DFT results

SnSiGe2O8 (Imm2) by DFT (PBE) (remark: doubtful: it includes the strain energy of another functional's geometry) -> mixing enthalpy with respect to I41md SiGeO4 and I41md SnGeO4 35.52 meV atom⁻¹